Simulation summary

RPBE run on Ni-doped Cu Σ5 (210)[001] symmetric tilt grain boundary (fcc), one solute atom per 0.86 nm² (remark: the same calculation in r2SCAN missed its lab check) finished: E_seg at the most favorable segregation site, relative to a substitutional site in bulk Cu (negative if bound) = 0.00 eV